DFT results

α-Al2O3, complex formed by a Mg dopant on an Al site and an O vacancy, charge 0, spin 1/2, about C1 symmetry, nucleus: Al with 5 O at 1.84 to 1.96 Å, with the most spin
functional: hybrid DFT (HSE06)
e²qQ/h of ²⁷Al: 5.80 MHz
η: 0.35
net unpaired spin inside the atomic Voronoi polyhedron: 0.254 electrons
local s-channel spin population (PAW-sphere projection): 0.022 electrons
atomic p spin population ρp (PAW sphere): 0.036 electrons
integrated d spin density inside the atomic PAW sphere: 0.012 electrons